Simulation summary

amorphous HfO2/monolayer WSe2 stack, W atom (bonded to 1 H at 2.03 Å and 5 Se at 2.49 to 2.53 Å; bonded to the added H; 3.1 Å into the monolayer WSe2 from the other interface) at a Se vacancy with added 2 H (charge +2; 1.3 Å into the monolayer WSe2 from the interface) in a stack by PBEsol ΔSCF on HSE06+D3(BJ) geometries (remark: atoms' shifts narrowly missed their lab check; one small model of the interface) → W 4f binding-energy shift relative to the defect-free monolayer WSe2 mean line 0.61 eV, initial-state part of the W 4f shift (relative to the mean line inside the monolayer WSe2 without the defect) 0.69 eV, final-state (screening) part of the W 4f shift (relative to the mean line inside the monolayer WSe2 without the defect) -0.08 eV
tungstenite (tungsten disulfide) in P6_3/mmc, defect pair of a Nb substitutional on W and a N substitutional on S, 2H polytype, at the measured lattice, charge 0, atom: W with 1 N at 2.00 Å and 5 S at 2.40 to 2.43 Å, 2.0 Å from the defect by HSE06 ΔSCF on r2SCAN geometries (remark: such values missed their lab check, which had only other elements) → W 4f binding energy shift with respect to the pristine bulk -0.11 eV
2H-tungsten diselenide in P6_3/mmc, defect pair of a Se vacancy and a Nb substitutional on W, 2H polytype, at the measured lattice, charge -1, atom: W with 5 Se at 2.50 to 2.54 Å and 1 Nb at 3.11 Å, 2.5 Å from the defect by r2SCAN ΔSCF (remark: such values missed their lab check, which had only other elements) → W 4f binding energy shift with respect to the pristine bulk -0.53 eV, initial-state contribution to the W 4f core-level shift relative to the perfect crystal -0.47 eV, final-state contribution to the W 4f core-level shift relative to the perfect crystal -0.06 eV
amorphous HfO2/monolayer WS2 stack, W atom (bonded to 5 S at 2.37 to 2.40 Å; 2.4 Å from the defect's centre; 3.0 Å into the monolayer WS2 from the other interface) at an S vacancy (charge 0; 1.5 Å into the monolayer WS2 from the interface) in a stack by PBEsol ΔSCF on HSE06+D3(BJ) geometries (remark: atoms' shifts narrowly missed their lab check; one small model of the interface) → W 4f binding-energy shift relative to the defect-free monolayer WS2 mean line -0.08 eV, initial-state part of the W 4f shift (relative to the mean line inside the monolayer WS2 without the defect) 0.00 eV, final-state (screening) part of the W 4f shift (relative to the mean line inside the monolayer WS2 without the defect) -0.08 eV
metal-insulator-metal stack (monoclinic HfO2(010), W(110) electrodes, O excess of 5.6 atoms/nm²), W atom (bonded to 2 O at 1.96 to 2.19 Å and 8 W at 2.71 to 3.31 Å; bonded to the added O; in the electrode's outer plane) at interstitial O (1.3 Å outside the electrode's outer plane) in a stack by PBEsol ΔSCF on r2SCAN geometries (remark: atoms' shifts narrowly missed their lab check; one small model of the interface) → defect-induced shift in the W 4f binding energy of the same atom 0.35 eV, W 4f core-level shift in the initial-state approximation, with respect to the same atom in the absence of the defect 0.35 eV, final-state (screening) contribution to the W 4f binding energy shift relative to the same atom in the defect-free structure 0.00 eV
o-phase Hf0.5Zr0.5O2 with W(001) top and bottom electrodes, W atom (bonded to 1 F at 2.20 Å and 7 W at 2.60 to 3.28 Å; bonded to the added F; in the electrode's outer plane that the polarization points towards) at F on O's site (2.1 Å into the orthorhombic Hf0.5Zr0.5O2 from the electrode's outer plane that the polarization points towards) in a stack by r2SCAN ΔSCF (remark: atoms' shifts narrowly missed their lab check; one small model of the interface) → defect-induced shift in the W 4f binding energy of the same atom -0.12 eV